First-principles data

formula	space group	system	functional	result
Sc2ZrAlC	P4/mmm	neutral zirconium vacancy defect, 30-atom cell	r²SCAN	density of states within about 0.4 eV of the Fermi energy 0.340 states/eV per atom
CaAs2(010) surface	P2_1/m	5.7 Å film	HSE06	IP 3.96 eV
Mo5Ag2	I4/mmm	neutral silver vacancy defect, 35-atom cell, Ag-rich	PET-MAD-S 1.6 (machine-learned potential)	formation energy E_f 1.26 eV
Hf2ZrAgN	P4/mmm	neutral hafnium antisite on the zirconium site, 30-atom cell	HSE12s	density of states within about 0.4 eV of the Fermi energy 0.384 states/eV per atom
RuPdGa2	Fm-3m	neutral gallium antisite on the ruthenium site, 32-atom cell, from the pure elements	PBEsol	formation energy E_f 1.45 eV
TiPt2Cu(100) surface	I4/mmm	3.9 Å film	LDA	density of states within about 0.2 eV of the Fermi energy 0.944 states/eV per atom
CoNi3Cu2Al6	Amm2	neutral copper vacancy defect (14-fold site), 24-atom cell	PBEsol	density of states within about 0.4 eV of the Fermi energy 0.426 states/eV per atom
Al3B2As5	Cm	germanium substitutional on arsenic (next to 2 Al and 2 B), 1 in 25	r²SCAN	theoretical largest eigenvalue gap in the neighborhood of the Fermi level 0.992 eV; theoretical energy gap between occupied and unoccupied states 0.000 eV
La3YPt8	Cm	calcium substitutional on lanthanum (next to 4 La and 12 Pt), 1 in 9	PET-OMat-S (machine-learned potential)	ΔE_sub 0.15 eV
Ca4HfNb3N8	R-3m	neutral niobium antisite on the calcium site (site 1 of 2), 32-atom cell, from the pure elements	r²SCAN	formation energy E_f 1.42 eV
Ba4CaF10	I4/m	neutral barium vacancy defect, 30-atom cell, from the pure elements	HSE06	formation energy E_f 13.73 eV
Sr2Pd4P3	I-4m2	-	HSE06	density of states within about 0.4 eV of the Fermi energy 0.289 states/eV per atom